Within MACE-MPA-0 (machine-learned potential), As<sub>3</sub>Ga<sub>4</sub>In<sub>2</sub>N<sub>3</sub> (No. 156) is found to have an E<sub>f</sub> of -0.06 eV per atom.